Simulation summary

crystal; system; method; remark; result
the gas-phase reaction Ru(dmbd)(CO)2 + Si(OH)(NH2)3 → RuH(OSi(NH2)3)(dmbd)(CO)2; "second reactant: a molecular model of a silanol on nitride; surface modeled: silicon nitride; dmbd: 2,3-dimethylbutadiene"; ωB97X-D3(BJ); the new group bends back onto the metal, which a surface may not allow; "H···O separation in the product after cleavage of this bond 2.62 angstrom; Mayer bond order of the broken H-O bond in the product 0.00"
product-complex minimum on the gas-phase potential energy surface for the protolysis Hf(CH₃O)₄ + CH₃SH → Hf(CH₃O)₃(CH₃S) + CH₃OH; multiplicity = 1; ωB97X-D3(BJ); -; "separation of the hydrogen and oxygen atoms between which the reaction forms a bond 0.97 angstrom; H-O MBO (bond formed on reaction) 0.93"